Calculated properties

According to r2SCAN+rVV10, a shorted capacitor of wurtzite AlN (0001) between Pd(111) electrodes (8 cation planes thick, fcc Pd strained to fit the film, abrupt single-domain model, planes counted from the interface that the polarization points away from) (remark: not checked against measurements) has a density of states at the Fermi level in cation plane 7 of 0.0052 per eV per cation and a density of states at the Fermi level in cation plane 8 of 0.010 per eV per cation.
According to HSE06 hybrid DFT, LaAu [No. 62] (r2SCAN-optimized geometry with lattice parameters b < c < a) has a ballistic conductance per area (across the (111) plane) of 0.274 ×10¹⁵ S/m².
At the ωB97M-V/SMD//B3LYP-D4 with no outer waters level, [ZnBr(H₂O)₅]⁺ dissolved in water (octahedrally coordinated, singlet spin state) shows an intrinsic atomic orbital charge on Zn of 1.52 e, an intrinsic atomic orbital charge on the Br ligand of -0.81 e, a mean intrinsic atomic orbital charge per water ligand of 0.06 e and an intrinsic atomic orbital charge on the most positive H of 0.432 e.
According to HSE06 ΔSCF on r2SCAN geometries, an O atom (neighbours Ga at 1.88 Å (which has 4 O), In at 2.09 Å (5 O), In at 2.18 Å (6 O)) in amorphous InGaZnO_x (In/Ga/Zn molar ratio 2/2/1) (undefected host, quenched structure no. 1) (remark: not checked against measurements; a learned potential made the glass) has a core-level O 1s binding-energy shift (relative to its element's mean in the defect-free film) of 0.22 eV.
According to HSE06 hybrid DFT, the Fe–vacancy complex (Fe_Ga–V_N) in wurtzite GaN [No. 186] (charge 0, spin 2, about Cs symmetry, nucleus: Ga with 4 N at 1.91 to 1.96 Å, 3.21 Å from the atom with the most spin, mean of 2 alike) (remark: the isotropic part lacks core polarization) has an isotropic ⁶⁹Ga hyperfine coupling a of 4.66 MHz and an axial ⁶⁹Ga hyperfine coupling b (A∥ = a + 2b) of 0.70 MHz.
At the r2SCAN+rVV10 level, the reaction Si-O + HF → Si-F + H-O of one molecule with one Si-O bond in borosilicate glass (Si₃₀B₈O₇₂ model, Si:B = 15:4) (TS for attack on Si with 4 O ligands, at one bond of length 1.63 Å selected for a low transition state, leaving O attached to 2 Si at 133° relative to the bond) (remark: the glass is a bond-switching model) shows an imaginary wavenumber with the rest of the glass held still of 445 cm-1, a distance from the attacked Si to the leaving O of 1.79 Å, a distance from the attacked Si to the molecule's F of 1.97 Å, a distance from the molecule's F to the transferred H of 1.26 Å and a distance from the leaving O to the transferred H of 1.12 Å.
At the LAK on r2SCAN geometries level, an O atom (bonded to 3 Ga; 2.22 Å from the defect) at an O vacancy (charge +2; the missing O was bonded to 4 Ga; nearest metals Ga at 2.1 Å, Ga at 2.1 Å, Ga at 2.1 Å, Ga at 2.2 Å and Ga at 3.3 Å) in amorphous In-Ga-O with In:Ga = 1:2 (remark: such values missed their lab check; a learned potential made the glass) shows a quadrupole coupling C_Q of ¹⁷O of 5.40 MHz.
At the rev-vdW-DF2//r2SCAN+rVV10 level, the etch step *NiCl + *Cl → NiCl2(g) (the Ni is an adatom, and takes Cl from the terrace) on (110) surface of NiAl with 4.3 terrace Cl per nm² (lateral cell area of 0.92 nm²) (remark: not checked against measurements; its electronic state is in doubt; the open-shell product is less sure) shows an overall barrier (largest rise from any state to a later one, desorption included) of 3.00 eV.
At the r2SCAN+rVV10 level, the added Ga atom (originally bonded to 6 F) carrying 3 hfac (the surface has 3 F fewer) on GaF₃(01-12) with one added GaF₃ unit (lateral cell area of 2.01 nm²) (remark: a state may be metastable) shows a Bader charge of the Ga atom of 2.12 e, a total Bader charge of the ligands of -2.01 e, an outward displacement of the Ga atom of 1.36 Å, a length of the Ga atom's shortest bond to the surface of 1.98 Å and a number of the Ga atom's remaining bonds to the surface of 1.
According to transition-state theory on ωB97M-V//r2SCAN+rVV10, the reaction O-H* + Mo(cht)(CO)3 → O-Mo(CO)3(cht·H)* (Mo(cht)(CO)3 = tricarbonyl(cycloheptatriene)molybdenum) on amorphous TiO₂ with 4.1×10¹⁴ OH/cm² (lateral cell area 1.46 nm², under 10 Pa of gas) (remark: r2SCAN+rVV10 missed its lab check on sticking probabilities; one patch of a glass that a learned potential made; the product can fall back, so it assumes a further step that takes 1 s) has a log10 of the net rate per site in s⁻¹, ignoring competing reactions (150 °C) of -4.3, a log10 of the net rate per site in s⁻¹, ignoring competing reactions (250 °C) of -6.4, a log10 of the net rate per site in s⁻¹, ignoring competing reactions (350 °C) of -7.8 and a log10 of the net rate per site in s⁻¹, ignoring competing reactions (450 °C) of -8.8.
According to rev-vdW-DF2//r2SCAN+rVV10, the reaction C10H23OSi* + H* → C10H24OSi at a full inhibitor layer of (dimethylamino)dimethyl(octyl)silane (bound by SiMe2(nOct)(NMe2) + H* → SiC10H23* + C2H7N; 0.7 per nm²) on methylated amorphous SiO₂ with 2.8 × 10¹⁴ Si-CH₃/cm² and 1.4 × 10¹⁴ OH/cm² (SiOCH model) (lateral cell area: 1.45 nm²) (remark: r2SCAN+rVV10 missed its lab check on layers' densities and losses; crowded by its periodic images; from a constrained structure, not a true saddle; one patch of a glass that a learned potential made; the products lie above the transition state; the saddle may be that of another motion; the slab may have a lower form) has an activation barrier of 5.22 eV.
According to HSE06 on r2SCAN geometries, an extra Ge atom in organosilicate glass (SiCOH) with two methyl groups to three Si (charge 0, mean over cells' lowest sites) (remark: not checked against measurements; the glass is a bond-switching model) has a solution energy (against a free Ge atom) of -1.74 eV.
At the r2SCAN meta-GGA level, one additional N atom incorporated in an amorphous WSi₂ matrix (mean over cells, at the highest saddle of the easiest endless path) (remark: a learned potential made the glass) shows a distance from N to the nearest host atom of 1.78 Å and a coordination number of N of 3.7.
According to HSE06 hybrid DFT, an O vacancy near an interface of the Hf₀.₅Zr₀.₅O₂/SiO₂/Si(001) stack (2.8 Å into the amorphous Hf0.5Zr0.5O2 from interface 3, the second interface of SiO2 with Hf0.5Zr0.5O2, at a site bonded to 1 Hf + 3 Zr) (remark: one site in one model; the defect moves or rebonds away from this site) has a net spin moment (charge state +2) of 0.00 μB and a shortest distance across the vacancy, Hf-Zr (charge state +2) of 3.36 Å.
According to LC-ωPBE-D3(BJ)/SMD//B3LYP-D4, the aqueous cleavage of the Si-N bond of Si(OH)3-N(SiH3)2 (a cluster model of silicon nitride) by F⁻ with NH4⁺ (3 further explicit waters, etchant at 1 mol/L, its parts already together, associative path) (remark: this method missed its lab check; ωB97M-V's Si-N barriers are far below those from measured etch rates) has a Gibbs energy barrier at 25 °C (largest rise from the reactants or any minimum reached first) of 60.3 kJ/mol and a log10 of the Eyring rate per bond in s⁻¹ (25 °C, 1 mol/L of preassociated etchant) of 2.2.
At the ωB97M-V//ωB97X-D3(BJ) level, the gas-phase reaction e + CF₂ICF₂I → CF₂ICF₂ + I⁺ + 2e (parent molecule: tetrafluoro-1,2-diiodoethane) shows a thermochemical threshold energy at 0 K of 12.45 eV.
At the PBE0-D3(BJ)//ωB97X-D3(BJ) level, the gas-phase ligand exchange AlH(CH3)2 + SiH2Cl2 → Al(CH3)2Cl + SiH3Cl (remark: not checked against measurements) shows an activation enthalpy at 298 K (from separated reactants, singlet path) of -19.7 kJ/mol.
At the HSE06 on r2SCAN geometries level, an O atom (bonded to 3 In at 2.04 to 2.13 Å) (the lower in coupling of 2 such) in amorphous InGaZnO4 of low density (4.75 g/cm³) (defect-free, quenched sample 4) (remark: such values missed their lab check; a learned potential made the glass; the sign means little, as η is near 1) shows a quadrupole coupling C_Q of ¹⁷O of 3.60 MHz.
At the HSE06 hybrid DFT level, a substitutional Cu impurity at the Si site in sinoite (Si₂N₂O) (charge +1, spin 2, about C1 symmetry, nucleus: Si with 1 O at 1.61 Å and 3 N at 1.70 to 1.76 Å, 3.0 Å from the atom with the most spin) (remark: the isotropic part lacks core polarization) shows an isotropic ²⁹Si hyperfine coupling a of 7.88 MHz and an axial ²⁹Si hyperfine coupling b (A∥ = a + 2b) of 0.18 MHz.
According to rev-vdW-DF2, Ga substituting for B in free-standing single-layer h-BN (remark: such values missed their lab check) has a transition level above valence band (0/-1) of 3.52 eV and a transition level relative to the vacuum level (0/-1) of -2.45 eV.
At the DD-r2SCAN level, B on Si's site next to interstitial C in diamond cubic Si [Fd-3m] (in its lowest form at each charge) shows a lowest principal value of the elastic dipole (positive if it expands the crystal) (charge -1, Fermi level at the valence band top) of -10.0 eV, a middle principal value of the elastic dipole (positive if it expands the crystal) (charge -1, Fermi level at the valence band top) of -5.4 eV and a highest principal value of the elastic dipole (positive if it expands the crystal) (charge -1, Fermi level at the valence band top) of 8.3 eV.
At the HSE06 (relaxed in HSE06) level, amorphous Ga-Zn-O (Ga:Zn = 2:1) containing one interstitial O₂ molecule (void-adjacent site where it sits as triplet O₂ in charge state 0, neither O bonded to a metal) (remark: a learned potential made the glass; not checked against measurements, and a related check on crystals missed; one site in one model) shows an effective correlation energy U of 0.41 eV.
At the scalar-relativistic r2SCAN level, the isolated neutral Lu–Hf diatomic system (lowest electronic state found, positive when Hf carries the partial positive charge) shows a dipole moment (0.9 Å apart) of -0.07 D, a dipole moment (1 Å apart) of -0.07 D, a dipole moment (1.1 Å apart) of -0.06 D, a dipole moment (1.2 Å apart) of 0.01 D, a dipole moment (1.3 Å apart) of -0.06 D and a dipole moment (1.4 Å apart) of -0.15 D.
At the DFT (PBEsol) level, GaN (wurtzite), In content 33.3% of cation sites ((0001) film under -3% biaxial strain, one quasirandom Ga₃₂In₁₆N₄₈ supercell, lowest of the unconstrained polarization-reversal paths found, 48 f.u. reversed) (remark: not checked against measurements) shows a switching barrier of 112.9 meV per formula unit.